HSE06 run on AlB2-type ZrB2(10-11), 8.6 Å thick film finished: density of states within about 0.2 eV of the Fermi level = 0.164 states/eV per atom
DD-RSH-CAM run on thortveitite-type In2Si2O7, substitutional Na impurity at the In site, 1 of 6 replaced finished: calculated widest gap near the Fermi level = 2.955 eV, calculated gap between filled and empty levels = 2.045 eV, net spin moment of the cell = 2 μB, largest spin moment on one atom = 0.714 μB